compound	space group	functional	remark	alloy formation enthalpy from the Fm3̄m parent compounds InN and InAs [meV/atom]
In₂AsN	P4/mmm, no. 123	HISS	doubtful: the cell and its end members may not have kept one structure	547.8